Computed values

formula  symmetry  theory  remark  result
Ga1 La1 Zn2  Amm2  r²SCAN  -  permittivity at 633 nm (ε1) -0.14; permittivity at 633 nm (ε2) 33
Ag4 In1 Sc5  P4/mmm  r²SCAN  -  volume 20.4 Å³ per atom
Bi2 K3 S6 Y1  C2/m  r²SCAN+rVV10  -  calculated band gap 2.48 eV
BiNbO4  P-1  r²SCAN  -  mean Bader charge (Bi) 2.03 e; mean Bader charge (Nb) 2.86 e; mean Bader charge (O) -1.22 e
Al1 La2 Ni2  Immm  r²SCAN  -  calculated band gap 0.00 eV
Am1 Ba2 Na1 O6  Fm-3m  r²SCAN  -  nearest neighbours (Am–O) 1.97 Å; nearest neighbours (Na–O) 2.27 Å; nearest neighbours (Ba–O) 3.00 Å
In4 Ir1 La2 Ru1  Amm2  r²SCAN  -  interband ε2 (0.5 eV) 39; interband ε2 (0.75 eV) 24; interband ε2 (1 eV) 19; interband ε2 (1.25 eV) 19; interband ε2 (1.5 eV) 20; interband ε2 (2 eV) 19
Cl5 Co1 Tl3  I4/mcm  r²SCAN+U+rVV10  -  field gradient Vzz (Co) -1.39 ×10²¹ V/m²; field gradient's asymmetry (Co) 0.00; quadrupole coupling size (Co) 14.1 MHz; highest NQR line (Co) 3.02 MHz
Ag1 Br6 Hg2 Pa1  P-3m1  HSE  -  calculated band gap 1.87 eV
Mg3 Pd2 Sr1  P6/mmm  r²SCAN  -  site moments (Sr) 0.07 μB; site moments (Pd) 0.04 μB
Nb2VS6  C2/m  r²SCAN+rVV10  -  plasma frequency 1.36 eV; rms Fermi velocity 1.79 ×10⁵ m/s; resistivity times mean free path 58.2 ×10⁻¹⁶ Ω m²; lowest plasma frequency 0.46 eV; highest plasma frequency 2.10 eV; resistivity times mean free path along best axis 24.6 ×10⁻¹⁶ Ω m²
CsPrS2  P63/mmc  HSE  4f levels left out  calculated least direct gap 3.46 eV
In3Ga2Sn3  P-1  r²SCAN  -  unscreened plasma energy of free electrons 6.71 eV; least unscreened plasma energy over polarisations 5.78 eV; lowest plasmon 12.45 eV; plasmonic quality −ε1/ε2 at 633 nm 1.2; sunlight absorbed by an opaque piece 18 %; daylight through a 10 nm film 11 %
Cu2 In5 Sc4  P2/m  r²SCAN  -  elastic constant (C11) 129 GPa; elastic constant (C12) 54.6 GPa; elastic constant (C13) 50.2 GPa; elastic constant (C22) 105 GPa; elastic constant (C23) 51.3 GPa; elastic constant (C33) 145 GPa
Cu1 O2 Rb1 Tl2  Pnnm  r²SCAN+rVV10 shifted to the HSE06 gap  -  refractive index at long wavelengths 2.38; electronic permittivity 5.65; refractive index at 589 nm 2.57; birefringence at long wavelengths 0.163; birefringence at 589 nm 0.508; onset of direct absorption at 1 per μm 1.34 eV
Mn1 Mo1 Si2 Y1  I-4m2  r²SCAN  -  magnetisation 0.38 T; spin polarisation at Fermi level -3 %
Ag9 Ca2 Y1  R-3m  r²SCAN  -  absorption of a small sphere in water (400 to 700 nm) 48 μm²/μm³; absorption of a small sphere in water (700 to 1350 nm) 2.8 μm²/μm³
Ca1 Cd1 O4 Si1  Pnma  r²SCAN shifted to the HSE06 gap  -  refractive index at long wavelengths 1.73; electronic permittivity 2.99; refractive index at 589 nm 1.75; birefringence at long wavelengths 0.027; birefringence at 589 nm 0.028; Abbe number 49
Co1 Ga1 Nb4  P4/mcc  r²SCAN  -  colour CIELAB (L*) 81; colour CIELAB (a*) 2; colour CIELAB (b*) 3; colour CIELAB (C*) 4
Bi2CdO6  P321  r²SCAN  -  nearest neighbours (Bi–O) 2.10 Å; nearest neighbours (Cd–O) 2.24 Å
Ge1 In1 O6 W1  P4_2nm  HSE  -  calculated band gap 2.23 eV
HfCrZn4  F-43m  r²SCAN  metallic, and in good metals electrons carry most of the heat  bulk over shear modulus 1.91; longitudinal sound speed 4.61 km/s; transverse sound speed 2.56 km/s; mean sound speed 2.85 km/s; Debye temperature 345 K; minimum lattice thermal conductivity 0.89 W/(m K)
Au1 Ge3 Te4  Amm2  r²SCAN+rVV10  -  colour CIELAB (L*) 88; colour CIELAB (a*) 0.00; colour CIELAB (b*) -2; colour CIELAB (C*) 2
C17H14BrNO4  P-1  r²SCAN+rVV10  -  formation energy -0.20 eV per atom